Calculated properties

compound	system	functional	remark	bond length d(O-Si) [Å]	substrate–adsorbate bond distance d(O–Ga) [Å]
(101) face of alpha-cristobalite SiO2 carrying 4.9 hydroxyls per square nanometre as single silanols	surface O atom (bonded to Si, and to Ga of the adsorbate; 0.4 Å below the adsorbate-free surface's top heavy atom) beside the adsorbed product of the step O-GaCl2* + Sb(SiMe3)3 → O-GaCl(Sb(SiMe3)2)* + SiMe3Cl (earlier: GaCl3 monomer binds at O-H and loses Cl as HCl), areal coverage of 0.61 per square nanometer	r²SCAN+rVV10	the product may have lower forms	1.60	1.82